DFT results

Crystal	Symmetry	Case	Theory	Remark	Result
ScTeSe4	C2/m	sheet, 1 layer	r²SCAN+rVV10	-	electronic density of states near the Fermi level (within about 0.2 eV) 0.511 states/eV per atom
HfFeGe	I4/mmm, tetragonal	(1 0 0) facet, 7.5 Å thick film	DFT (PBEsol)	-	electronic density of states near the Fermi level (within about 0.2 eV) 0.694 states/eV per atom; spin polarisation near the Fermi level -17.82 %; largest atomic spin magnetic moment 2.021 Bohr magnetons
Pd7Cu5	-	(100)-oriented film, t_film ≈ 7 Å, surface ∥ parent {10-10}_hex, Li replacing the outermost Cu	DFT (PBEsol)	-	electronic density of states near the Fermi level (within about 0.2 eV) 1.388 states/eV per atom
CrCo5	Cm, monoclinic	(0 1 0) facet, 7.4 Å thick film	DFT (PBEsol)	doubtful	electronic density of states near the Fermi level (within about 0.2 eV) 1.330 states/eV per atom
Ir2PdSi2	P4/mbm, tetragonal	(1 0 0) facet, 14.0 Å thick film	r²SCAN+SOC	-	electronic density of states near the Fermi level (within about 0.2 eV) 0.408 states/eV per atom
Mg2Cu3P	P63/mmc	(10-10) surface, 12.9 Å film	HSE06 hybrid DFT	-	electronic density of states near the Fermi level (within about 0.2 eV) 0.156 states/eV per atom
URu2Si2	I4/mmm	(100) surface, 6.2 Å film	DFT (PBEsol)	not the ground state	electronic density of states near the Fermi level (within about 0.2 eV) 1.825 states/eV per atom; spin polarisation near the Fermi level 61.30 %; largest atomic spin magnetic moment 1.985 Bohr magnetons
ScAuZnAl	-	(110)-oriented film, slab thickness of about 9 Å	DFT (PBEsol)	-	electronic density of states near the Fermi level (within about 0.2 eV) 0.460 states/eV per atom
palladium monotelluride	-	(11-20)-oriented film, approximately 10 Å thick, with Fe on the outermost Pd sites	DFT-LDA	-	electronic density of states near the Fermi level (within about 0.2 eV) 0.818 states/eV per atom; largest atomic spin magnetic moment 1.893 Bohr magnetons
YAuSi	P-62m, hexagonal	(10-10) facet, 12.0 Å thick film	DFT (PBEsol)	-	electronic density of states near the Fermi level (within about 0.2 eV) 0.375 states/eV per atom
LaYCu2Si2	-	(11-20)-oriented film, ≈8-Å-thick layer, indices in the ordered crystal's lattice basis	DFT (PBEsol)	-	electronic density of states near the Fermi level (within about 0.2 eV) 0.428 states/eV per atom
MgYNi2Si2	P-3m1, trigonal	(11-20) facet, 6.0 Å thick film	BLYP	-	electronic density of states near the Fermi level (within about 0.2 eV) 0.642 states/eV per atom
Nb2PtAl3	P6_3/mmc, hexagonal	(10-10) facet, 9.0 Å thick film	HSE06 hybrid DFT	-	electronic density of states near the Fermi level (within about 0.2 eV) 0.470 states/eV per atom
Ni3Al2	Fdd2, orthorhombic	(1 0 0) facet, 4.2 Å thick film	SOGGA	-	electronic density of states near the Fermi level (within about 0.2 eV) 0.920 states/eV per atom
Ta3W2Mo	P4/mmm, tetragonal	(1 1 0) facet, 6.8 Å thick film	r2SCAN meta-GGA	-	electronic density of states near the Fermi level (within about 0.2 eV) 0.928 states/eV per atom
HfZrAs2S2	Imm2, orthorhombic	(1 0 0) facet, 5.3 Å thick film	HSE06 hybrid DFT	doubtful	electronic density of states near the Fermi level (within about 0.2 eV) 0.320 states/eV per atom
Sc4Au2CuGa	R-3m	(11-20) surface, 4.7 Å film	DFT (PBEsol)	-	electronic density of states near the Fermi level (within about 0.2 eV) 0.906 states/eV per atom
NiAu2Zn	-	(110)-oriented film, approximately 8 Å thick, with Pd on the outermost Au sites	DFT (PBEsol)	doubtful	electronic density of states near the Fermi level (within about 0.2 eV) 0.607 states/eV per atom
Au2AgZn	P4/mmm, tetragonal	(1 1 0) facet, 6.3 Å thick film	HSE06 hybrid DFT	doubtful	electronic density of states near the Fermi level (within about 0.2 eV) 0.253 states/eV per atom
SrRhBi	P2_1/m, monoclinic	(0 1 0) facet, 11.3 Å thick film	HSEsol	-	electronic density of states near the Fermi level (within about 0.2 eV) 0.466 states/eV per atom
Sc5PtAu4	P4/mmm, tetragonal	-	vdW-DF-cx	-	electronic density of states near the Fermi level (within about 0.2 eV) 0.706 states/eV per atom
Mg3Ag2Ga4Al2	P-3m1, trigonal	(10-10) facet, 7.6 Å thick film	BEEF-vdW	-	electronic density of states near the Fermi level (within about 0.2 eV) 0.386 states/eV per atom
HfTaW2Si2	Fmm2	(110) surface, 6.5 Å film	HSE06 hybrid DFT	-	electronic density of states near the Fermi level (within about 0.2 eV) 0.421 states/eV per atom
Nb3Ag2	I4/mmm, tetragonal	-	vdW-DF3-opt1	-	electronic density of states near the Fermi level (within about 0.2 eV) 0.679 states/eV per atom
Ca3Zn2Ga	P-3m1, trigonal	(11-20) facet, 7.7 Å thick film	DFT (PBEsol)	-	electronic density of states near the Fermi level (within about 0.2 eV) 0.798 states/eV per atom
MgLa2N2	I4/mmm, tetragonal	(1 0 1) facet, 10.8 Å thick film	HSE06 hybrid DFT	-	electronic density of states near the Fermi level (within about 0.2 eV) 0.385 states/eV per atom
Co2NiAgAl4	Cmmm	(100) surface, 12.1 Å film	HSE06 hybrid DFT	-	electronic density of states near the Fermi level (within about 0.2 eV) 0.257 states/eV per atom
Ti4Nb3Pt2	-	(10-10) film, about 8 Å thick (on the ordered crystal's own axes)	MS1	-	electronic density of states near the Fermi level (within about 0.2 eV) 0.860 states/eV per atom
Mg2Pd3Sb	P-3m1, trigonal	(10-10) facet, 7.8 Å thick film	r2SCAN meta-GGA	-	electronic density of states near the Fermi level (within about 0.2 eV) 0.374 states/eV per atom
Cr2HfVN4	R3m, rhombohedral	-	r2SCAN meta-GGA	-	electronic density of states near the Fermi level (within about 0.2 eV) 0.329 states/eV per atom; largest atomic spin magnetic moment 2.629 Bohr magnetons
PtCu6	R-3, rhombohedral	(10-11) facet, 12.9 Å thick film	r²SCAN+SOC	-	electronic density of states near the Fermi level (within about 0.2 eV) 0.345 states/eV per atom
HfTi2N2	Immm, orthorhombic	-	SOGGA	-	electronic density of states near the Fermi level (within about 0.2 eV) 0.393 states/eV per atom